{"formula": "cubic In2O3", "case": "In-site Pt, Wyckoff 8a site, 6-fold coordinated by O, mean neighbour distance 2.18 Å", "xc": "DD-RSH-CAM", "remark": "this charge state isn't settled", "minimum Pt–O interatomic distance in charge state +3 [Å]": 1.96, "off-center distance of the Pt dopant, charge state +3 [Å]": 0.11, "minimum Pt–O interatomic distance in charge state +1 [Å]": 2.02, "off-center distance of the Pt dopant, charge state +1 [Å]": 0.01}
{"formula": "HfO2:(Al,Nb) in the polar Pca2₁ phase, on 12.5% and 12.5% of cation sites respectively", "case": "zero stress, single Hf24Al4Nb4O64 SQS, single domain, axis 1 ∥ long axis, axis 3 ∥ P (fluorite reference)", "xc": "PBEsol", "remark": "not checked against measurements", "stiffness tensor element c11 [GPa]": 215, "stiffness tensor element c22 [GPa]": 353, "stiffness tensor element c33 [GPa]": 337, "stiffness tensor element c23 [GPa]": 108, "stiffness tensor element c13 [GPa]": 38, "stiffness tensor element c12 [GPa]": 82}
{"formula": "TaF5 + (CH3)2NNH2 → Ta(CH3N(CH3)NH)F4 + HF (protonolysis, gas phase)", "xc": "r2SCAN-D4//ωB97X-D3(BJ)", "remark": "the same calculation in ωB97M-V missed its lab check on activation energies; the saddle lies below the separated products", "ΔH‡ (298 K, singlet path, vs. separated reactants) [kJ mol⁻¹]": -10.2}
{"formula": "α-cristobalite SiO2(101) with 4.9 single silanols per nm²", "case": "reaction O-Mo(NtBu)2(NMe2)* + O → O-Mo(NtBu)2(NMeCH2)* + OH (hydrogen abstraction by a radical; following O-H* + Mo(NtBu)2(NMe2)2 → O-Mo(NtBu)2(NMe2)* + HNMe2; the grafted Mo is bonded to one O of the surface), 1.63 nm² cell", "xc": "rev-vdW-DF2//r2SCAN+rVV10", "remark": "not checked against measurements", "reaction energy from separated reactants to separated products [eV]": -0.82, "reaction energy from separated reactants to separated products, best site found [eV]": -0.91}
{"formula": "4H-SiC (P63mc) with a substitutional Te concentration of 1.3×10²¹/cm³ (2.78% of C lattice sites)", "case": "periodic array of neutral dopants, site beside 4 Si (hexagonal), at the undoped r2SCAN lattice, site symmetry m, no spin-orbit coupling", "xc": "r2SCAN", "remark": "not checked against measurements; another form is close in energy, and other methods may prefer it; the valence band edge is ill-defined", "calculated mean energy of the lowest impurity band in the gap (above the valence band edge) [eV]": 0.11, "calculated bottom of the lowest impurity band in the gap (above the valence band edge) [eV]": -0.25, "calculated top of the lowest impurity band in the gap (above the valence band edge) [eV]": 0.50, "filling of the lowest impurity band in the gap [%]": 100, "share on Te of the lowest impurity band in the gap [%]": 26, "share on Te's neighbors of the lowest impurity band in the gap [%]": 8}
{"formula": "formation of Al(N(CH3)2)2Cl* and Rh(CO)2* from Al(N(CH3)2)2* and RhCl(CO)2* on the Al/Rh termination of RhAl(110)", "xc": "rev-vdW-DF2", "remark": "this method puts whole depositions too far uphill", "energy change of the surface reaction, each species adsorbed on its own [eV]": -0.91}
{"formula": "(0001)-oriented β-Si3N4 capped with Cl and NH at respective areal densities of 6.0 and 6.0 per nm²", "case": "etch step (*N)2(*NH)SiCl + HF(g) + NH3(g) → (*N)2(*NH)SiF + HCl(g) + NH3(g) (HF replacing Cl, with NH3 as the proton's relay), A_cell = 1.50 nm²", "xc": "HSE06-D3(BJ)//r2SCAN+rVV10", "remark": "one edge is a state of the slab's back; the saddle covers only a later part of the step", "calculated energy gap Eg of the thin slab with its surface states at the transition state [eV]": 4.84}
{"formula": "gaseous B(OEt)3", "case": "name: triethoxyborane (TEB)", "xc": "ωB97X-D3(BJ)", "zero-point energy [eV]": 6.000}
{"formula": "sp²-bonded amorphous BN with a single In interstitial", "case": "charge state q = +2, lowest-energy site per supercell, averaged over supercells", "xc": "r2SCAN", "remark": "the glass is a bond-switching model; charge or spin leaves the guest in some cells", "Bader partial charge of indium [e]": 1.04, "net magnetic moment (spin) [μB]": 1}
{"formula": "gaseous SiH3(OPh)", "case": "name: (phenoxy)silane", "xc": "B2GP-PLYP-D3(BJ)//ωB97X-D3(BJ)", "remark": "not checked against measurements", "IE_v [eV]": 8.64, "first adiabatic ionization energy [eV]": 8.29}
{"formula": "SiGe:Bi (F-43m, N_Bi = 8.7×10²⁰ cm⁻³, 3.7% of Ge sites)", "case": "neutral dopants arranged periodically in an ordered alloy, fixed undoped r2SCAN cell, without spin-orbit interaction", "xc": "TASK on r2SCAN geometries", "remark": "not checked against measurements", "doping-induced valence band edge shift (aligned at the host cores) [eV]": -0.028, "spectral weight retained by the valence band edge [%]": 99, "atom-projected weight of Bi at the valence band edge EV [%]": 3.4, "CBM shift upon doping, with host-core alignment [eV]": -0.122, "CBM spectral weight [%]": 91, "Bi contribution to the conduction band minimum [%]": 6.3}
{"formula": "Ti2N", "sg": "P42/mnm", "case": "C trapped at a vacancy of N, C next to 6 Ti, including the vacancy's formation, C taken from CH4 with release of H2, removed N referred to the pure element", "xc": "r2SCAN+rVV10 on rescaled r2SCAN geometries", "remark": "not checked against measurements", "energy of solution ΔE_sol (ZPE not included) [eV]": 3.29, "solution energy with zero-point vibrational energy (ZPVE) evaluated at the r2SCAN level [eV]": 2.74}